DFT results

GdNpO₄ (P4/mmm); r²SCAN; electron effective mass in the ab plane 1.5 m_0; m_e* along c 22 m_0
C₁₂H₁₁IN₂O (P1̄); r2SCAN+rVV10; electron effective mass at 6° from the c axis 4.2 m_0; effective electron mass at 19° to the [11̄0] direction 10 m_0; electron effective mass at 27° from the a axis 25 m_0